Calculated properties

Sr4GeSeI2 in P2/m by DFT-r2SCAN -> crystallographic density D_x 4.271 g/cc, mean NN distance 3.182 Å, unit cell dimension a 8.002 Å, unit-cell edge length b 4.654 Å, c-axis length 8.338 Å, β (conventional cell) 108.8 °
GaAuYCd in F4̄3m by DFT-r2SCAN -> crystallographic density D_x 9.477 g/cc, mean NN distance 2.986 Å, unit cell dimension a 6.896 Å, average distance from the Cd site to its 8 nearest neighbors 2.986 Å
Bi₃SbO₂Se₄ in Cm by DFT-r2SCAN -> crystallographic density D_x 7.250 g/cc, mean NN distance 2.441 Å, unit cell dimension a 15.70 Å, unit-cell edge length b 4.015 Å, c-axis length 7.970 Å, β (conventional cell) 90.62 °
Nb₂VN₃ in Cm by DFT-r2SCAN -> crystallographic density D_x 7.609 g/cc, mean NN distance 2.142 Å, unit cell dimension a 7.511 Å, unit-cell edge length b 2.898 Å, c-axis length 5.727 Å, β (conventional cell) 102.5 °